When the elementary step CHCHCHCHCCH<sub>2</sub>C* + O* → CHCCHCHCCH<sub>2</sub>C* + OH* on Ir(100) is calculated with optB88-vdW//rev-vdW-DF2 (remark: the same calculation in rev-vdW-DF2 missed its lab check), the activation barrier from reactants adsorbed at infinite separation is 1.32 eV.
When the elementary step Ti(CH<sub>3</sub>)Cl<sub>3</sub>* + AlH<sub>3</sub>* → Ti(CH<sub>3</sub>)Cl<sub>2</sub>* + AlH<sub>3</sub>Cl* on Al-terminated Al<sub>3</sub>Ti(110) is calculated with rev-vdW-DF2 (remark: this method missed its lab check), the activation barrier from reactants adsorbed at infinite separation is 0.67 eV.
When the reaction TiCp2* + H* → Ti(Cp)* + CpH* on Si/Ti-terminated Ti5Si3(0001) is calculated with rev-vdW-DF2 (remark: this method missed its lab check; the program warned about an electronic state; the saddle is only one stage's, and another may be higher; a much lower path may exist; DFT didn't follow the whole path), the activation barrier from reactants adsorbed at infinite separation is 2.11 eV.
When the reaction TiCl4* + SiCl3* → TiCl3* + SiCl4* on Si/Ti-terminated C54-TiSi2(131) (axes a < b < c) is calculated with RPBE//rev-vdW-DF2 (remark: further bonds break past the saddle), the activation barrier from reactants adsorbed at infinite separation is 1.42 eV.
When MoCl<sub>5</sub>* + Si* → MoCl<sub>4</sub>* + SiCl* on Mo(321) (5.4 Si/nm² precoverage) (1.11 nm² cell) is calculated with optB88-vdW//rev-vdW-DF2 (remark: the same calculation in rev-vdW-DF2 missed its lab check on clean surfaces' barriers; an adsorbed state may be short-lived; it may split as it lands; a lower minimum lies just before the saddle; the top lies below the separated reactants or products), the activation barrier from reactants adsorbed at infinite separation is -0.05 eV.
We ran r2SCAN+rVV10//rev-vdW-DF2 on the reaction AlCl2* + NiCl2* → AlCl3* + NiCl* on Al-terminated NiAl(100) (remark: the same calculation in rev-vdW-DF2 missed its lab check; the saddle has no imaginary mode on a rigid slab; the saddle is only one stage's, and another may be higher; DFT didn't follow the whole path) and found that its activation barrier from reactants adsorbed at infinite separation is 0.26 eV.
We ran rev-vdW-DF2 on the surface reaction RhCl(PF₃)₂(ads) + H(ads) → Rh(PF₃)₂(ads) + HCl(ads) on Rh(111) bearing 5.1 preadsorbed H per nm² (slab area 1.57 × 10⁻¹⁴ cm² per cell) (remark: this method missed its lab check on clean surfaces' barriers; it may split as it lands; the barrier may be too low, as DFT didn't follow the whole path; DFT didn't follow the whole path) and found that its activation barrier from reactants adsorbed at infinite separation is 1.46 eV.
When the elementary step AlH<sub>3</sub>Cl* + NiCl* → AlH<sub>2</sub>Cl* + NiHCl* on Al-terminated Ni<sub>2</sub>Al<sub>3</sub>(10-11) is calculated with rev-vdW-DF2 (remark: this method missed its lab check), the activation barrier from reactants adsorbed at infinite separation is 0.57 eV.